Formula  System  Functional  Remark  log10 γ (reaction probability per gas-phase collision with the surface, no blocking by the layer, 300 °C)
dissociation of adsorbed Si2H6 into 2 adsorbed SiH3 on Mo(110) at a Br precoverage of 3.6 nm⁻²  1.12 nm² cell  harmonic transition-state theory on RPBE//rev-vdW-DF2  only an estimate, as no saddle converged; further bonds break past the saddle  0.0